Computed values

At the r²SCAN+rVV10 level, ordered Cd0.5Zn1.5I3 (space group P21/m, No. 11) shows a magnetic moment per atom of 0.00 Bohr magnetons per atom.
According to r2SCAN, Nb3Ge (space group P4/mmm, No. 123) has a density ρ of 8.30 g cm⁻³, a cohesive energy of 6.12 eV/atom and a Fermi-level density of states of 0.671 per eV per atom. In experiments on Nb3Ge (β-W type, Pm-3n), the density is 8.47 g/cm³ (X-ray density).
At the r2SCAN level, the neutral point defect V_N in Li2MgHf2N4 (space group Pm, No. 6) (in the nitrogen-rich limit) shows an E_form of 4.30 eV.
According to r2SCAN, CaRhGe3 (space group Pm-3n, No. 223) has a density ρ of 6.54 g cm⁻³, an energy relative to competing phases of 32 meV atom⁻¹, a cohesive energy of 4.40 eV/atom and a Fermi-level density of states of 0.29 per eV per atom.